Simulation summary

crystal	symmetry	case	expt.	functional	remark	result
Si4Se5SO2	C2	-	-	r2SCAN meta-GGA	-	mean electronic relative permittivity 4.689; long-wavelength refractive index (mean over directions) 2.165
In2Ti2O7	C2/m	-	-	r2SCAN+D3(BJ)-ATM	-	mean electronic relative permittivity 4.177; long-wavelength refractive index (mean over directions) 2.044
coesite (silica)	-	(100) in-plane biaxial strain of +1.2%	unstrained SiO2 (amorphous): electronic permittivity = 2.15 (high-frequency dielectric constant); unstrained SiO2 (coesite, monoclinic, C2/c): refractive index = 1.599 (at 589 nm)	r2SCAN+D3(BJ)	-	mean electronic relative permittivity 2.522; long-wavelength refractive index (mean over directions) 1.588
InGa2P3	Cc	-	-	r2SCAN+D3(BJ)-ATM	-	mean electronic relative permittivity 9.559; long-wavelength refractive index (mean over directions) 3.092
ThOsH6	R-3m	-	-	AK13	-	mean electronic relative permittivity 7.686; long-wavelength refractive index (mean over directions) 2.772; birefringence (extraordinary less ordinary index) 0.108
Cs4HFBr2	P2/m	-	-	r2SCAN+D3(BJ)	-	mean electronic relative permittivity 2.562; long-wavelength refractive index (mean over directions) 1.601
CsKNb2O6	R3m	-	-	r2SCAN+D3(BJ)-ATM	-	mean electronic relative permittivity 4.659; long-wavelength refractive index (mean over directions) 2.159; birefringence (extraordinary less ordinary index) -0.150
CsLi2P	R-3m	-	-	DFT (PBEsol)	doubtful	mean electronic relative permittivity 6.232; long-wavelength refractive index (mean over directions) 2.496
Cs2LiAg3Cl4I2	P1	-	-	DFT (PBEsol)	-	mean electronic relative permittivity 3.421; long-wavelength refractive index (mean over directions) 1.849
Mg2SnGeO6	C2/m	-	-	r2SCAN+D3(BJ)-ATM	-	mean electronic relative permittivity 3.734; long-wavelength refractive index (mean over directions) 1.932
Cs2SnCl2I2	I4/mmm	-	-	DFT-LDA	doubtful	mean electronic relative permittivity 4.953; long-wavelength refractive index (mean over directions) 2.225
ScInNb2S8	P2	-	-	r2SCAN+D3(BJ)-ATM	doubtful	mean electronic relative permittivity 13.59; long-wavelength refractive index (mean over directions) 3.686
Ga4AlP3As2	R3m	+3% (10-10) biaxial strain, out-of-plane dimension fixed	-	DFT (PBEsol)	doubtful	mean electronic relative permittivity 11.91; long-wavelength refractive index (mean over directions) 3.452
wurtzite InP	P63mc	-2.4% biaxial strain in the (11-20) plane	unstrained InP (F-43m): refractive index = 3.41 (at the band gap energy); unstrained InP (cubic, F-43m): electronic permittivity = 9.52	DFT (PBEsol)	doubtful	mean electronic relative permittivity 11.00; long-wavelength refractive index (mean over directions) 3.317
BaSrSbF	P4/nmm	-	-	r2SCAN+D4	doubtful	mean electronic relative permittivity 5.925; long-wavelength refractive index (mean over directions) 2.434
Mg2LaTaSe6	R-3	-	-	DFT (PBEsol)	doubtful	mean electronic relative permittivity 13.23; long-wavelength refractive index (mean over directions) 3.637
K2Pd3Se4	Fmmm	-	-	DFT (PBEsol)	doubtful	mean electronic relative permittivity 8.669; long-wavelength refractive index (mean over directions) 2.944
RbAlBr5Cl	P1	-	-	DFT (PBEsol)	-	mean electronic relative permittivity 2.933; long-wavelength refractive index (mean over directions) 1.713
Sc3In3Al2N8	P2/m	-	-	DFT (PBEsol)	-	mean electronic relative permittivity 8.486; long-wavelength refractive index (mean over directions) 2.913
cubic spinel zinc germanate	-	-	Zn2GeO4 (R-3): refractive index = 1.769 (at 589 nm, middle principal value)	r2SCAN meta-GGA	-	mean electronic relative permittivity 4.124; long-wavelength refractive index (mean over directions) 2.031; birefringence (extraordinary less ordinary index) 0.000
CaZnW2O8	I-4	-	-	DFT (PBEsol)	-	mean electronic relative permittivity 4.610; long-wavelength refractive index (mean over directions) 2.147; birefringence (extraordinary less ordinary index) 0.010
RbPtO6Br	P312	-	-	DFT (PBEsol)	doubtful	mean electronic relative permittivity 6.028; long-wavelength refractive index (mean over directions) 2.455
SrAs2SeS3	P1	-	-	DFT (PBEsol)	doubtful: it relaxed to a cell whose proportions differ from the given one's by over 8%	mean electronic relative permittivity 8.211; long-wavelength refractive index (mean over directions) 2.865
Ca2SiSe4	Ama2	-	-	r2SCAN+D3(BJ)	-	mean electronic relative permittivity 5.429; long-wavelength refractive index (mean over directions) 2.330